When F3KLi2 (Immm) (+1.6% (010) biaxial strain) is calculated with r²SCAN, the strain energy is 1.565 meV per atom and the average of the two in-plane principal stresses (tension taken as positive) is 1.327 GPa.